First-principles data

- Rh(001) bonded to Bi2O3(010): r²SCAN+rVV10 (remark: this method failed a lab check: a work of adhesion's change between two substrates) work of separation 1.43 J/m², work of adhesion (at most twice the metal's surface energy) 1.43 J/m², contact angle 122 degrees
- Fm-3m Pt(111) on Pnma SrZnO2(001): r²SCAN+rVV10 (remark: this method failed a lab check: work of separation) work of separation 1.77 J/m²
- cubic Nb3Al2C(100)/rock-salt NaI(100) junction: r²SCAN+rVV10 (remark: this method failed a lab check: work of separation) work of separation 0.642 J/m²
- P212121 As2O5(101) on P21 Te2O5(10-1): r²SCAN+rVV10 work of separation 0.562 J/m², shortest distance across 1.80 Å, interface dipole 0.383 eV
- B2 HoRh(110)/fcc Au(110) junction: r²SCAN+rVV10 work of separation 2.98 J/m², shortest distance across 2.74 Å, contact potential -1.28 eV
- Pnna GeAsSe(001) on C2/m In2Si2O7(110): r²SCAN+rVV10 work of separation 0.296 J/m², shortest distance across 2.92 Å, interface dipole -0.440 eV
- tetragonal TaMoN(001)/fcc Au(100) junction: r²SCAN+rVV10 work of separation 1.81 J/m², shortest distance across 2.49 Å, contact potential -2.38 eV
- fcc Au(111)/monoclinic Al2Ge2O7(110) junction, fit 3: r²SCAN+rVV10 (remark: this method failed a lab check: work of separation) work of separation 0.622 J/m²
- cubic Cu3TaSe4(100)/cubic InP(100) junction, fit 2: r²SCAN+rVV10 work of separation 0.847 J/m², shortest distance across 2.20 Å, interface dipole -0.185 eV
- cubic MgSe(100)/cubic SrO(100) junction: r²SCAN+rVV10 work of separation 0.462 J/m², shortest distance across 1.93 Å, interface dipole 1.15 eV
- fcc Al(100)/rhombohedral B(11-20) junction: r²SCAN+rVV10 (remark: this method failed a lab check: work of separation) work of separation 2.66 J/m²
- Ru(0001) bonded to BaO-terminated BaSnO3(001): r²SCAN+rVV10 (remark: this method failed a lab check: a work of adhesion's change between two substrates) work of separation 0.820 J/m², work of adhesion (at most twice the metal's surface energy) 0.820 J/m², contact angle 138 degrees